First-principles data

formula; system; functional; remark; result
gas-phase dissociative electron attachment e⁻ + Ni(MeCp)H → NiH⁻ + MeCp; -; ωB97M-V//ωB97X-D3(BJ); "not checked against measurements; a ground state's spin is unsure"; thermochemical threshold Eth(0 K) 2.30 eV
aqueous [Ba(C6H5O7)(H2O)5]⁻; "distorted dodecahedral, singlet, ligand bound by 1 alcohol OH and 2 carboxyl O, protonated at coordinated alcohol O; ligand, in any protonation state: citrate"; ωB97M-V/SMD//B3LYP-D4 with no outer waters; -; "E_HOMO -9.364 eV; LUMO energy (may be a diffuse state) 0.393 eV; ΔE_solv (continuum model) -548.6 kJ/mol; dipole moment μ about the centre of mass 33.67 D"
amorphous ternary oxide containing gallium and zinc in a mole ratio of 1 to 2; "O atom (bonded to 1 Ga and 2 Zn; 1.70 Å from the defect) at interstitial H (charge +1; as a hydroxyl; nearest metals Ga at 2.4 Å, Zn at 2.5 Å, Zn at 2.5 Å, Zn at 2.6 Å and Zn at 2.8 Å)"; r²SCAN; "not checked against measurements; a learned potential made the glass; includes a lasting rearrangement of the glass; without the cell's charged background, about 0.2 eV higher per unit of positive charge; with the core hole its sign may differ"; "initial-state O 1s core-level shift (CLS) from the mean O binding energy in the defect-free film 0.30 eV; initial-state contribution to the O 1s binding energy shift, referenced to the same atom with no defect present 0.56 eV"
Mg-doped polar orthorhombic ZrO₂ (Pca2₁) with Mg on 3.12% of cation sites and charge-compensating vacancies on 1.56% of O sites; εxx = εyy = 0% referred to the polar phase's (111) plane, this phase's own lowest-energy orientation, one SQS realization, Zr₃₁MgO₆₃; r²SCAN; not checked against measurements; ΔE relative to the polar Pca2_1 film 0.0 meV per formula unit
gas-phase ion-pair formation e⁻ + BH2(iPr) → BH2⁻ + iPr⁺ + e⁻; -; ωB97M-V//ωB97X-D3(BJ); "not checked against measurements; a ground state's spin is unsure"; thermochemical threshold Eth(0 K) 11.19 eV
(NH₂ + H)/AlN(101̄0) at full coverage (one NH₂ atop each surface Al, one H atop each surface N); band of the antisymmetric N-H stretch of weakly hydrogen-bonded NH2 bonded to Al (6 modes per cell), 0.9 nm² per periodic cell; r2SCAN+rVV10; rough for a hydrogen-bonded group; anharmonic vibrational frequency in the Morse approximation 3393 cm^-1
oxygen–phosphorus neutral-atom pair in isolation; lowest of the calculated electronic states; scalar-relativistic r2SCAN; -; "HOMO eigenvalue at an interatomic distance of 0.1 Å -2.64 eV; HOMO eigenvalue at an interatomic distance of 0.125 Å -2.70 eV; HOMO eigenvalue at an interatomic distance of 0.15 Å -1.12 eV; HOMO eigenvalue at an interatomic distance of 0.2 Å -3.41 eV; HOMO eigenvalue at an interatomic distance of 0.25 Å -4.81 eV; HOMO eigenvalue at an interatomic distance of 0.3 Å -4.94 eV"
Hf₀.₅Zr₀.₅O₂ in the tetragonal P42/nmc phase with 3.12% lutetium and 3.12% tantalum substitution on the cation sublattice; zero stress, one Hf₁₅Zr₁₅LuTaO₆₄ special quasirandom structure (SQS); r2SCAN+rVV10; not checked against measurements; ⟨ε∞⟩ 4.93
gas-phase dissociative ionization e⁻ + HfCl3(NEtMe) → HfCl3⁺ + NEtMe + 2 e⁻; -; B2GP-PLYP-D3(BJ)//ωB97X-D3(BJ); not checked against measurements; thermochemical threshold Eth(0 K) 12.11 eV
reaction ZnHCl(g) + e⁻ → ZnCl⁻(g) + H(g); -; ωB97M-V//ωB97X-D3(BJ); not checked against measurements; thermochemical threshold Eth(0 K) 1.27 eV
pristine Ru(0001); inhibitor layer of hexamethyldisilazane (bound by SiMe3(NHSiMe3) → Si2C6H18N* + ½ H2), in-plane cell area 1.57 nm²; optB88-vdW//r2SCAN+rVV10; r2SCAN+rVV10 missed its lab check on layers' densities and losses; areal density at saturation (limit: no sites left, or further molecules bound more than 0.9 eV less strongly than the first) 2.5 molecules per nm²
COOH adsorbate on the mixed molybdenum/nitrogen termination of beta-Mo₂N(001); -; optB88-vdW//rev-vdW-DF2; the same calculation in rev-vdW-DF2 missed its lab check; ΔE_form with H₂O, CH₄ and H₂ gases as the energy reference 0.28 eV